DFT results

Calculations on an O atom (bonded to 2 In and 1 Zn; 3.57 Å from the defect) at an O vacancy (charge 0; the missing O was bonded to 1 In, 1 Ga and 1 Zn; nearest metals In at 1.4 Å, Ga at 1.4 Å, Zn at 2.6 Å, Zn at 3.4 Å and Zn at 3.5 Å) in amorphous InGaZnO4 of low density (5.24 g/cm³) with LAK on r2SCAN geometries (remark: such values missed their lab check; a learned potential made the glass) yield a nuclear quadrupole coupling constant C_Q of ¹⁷O of 3.70 MHz.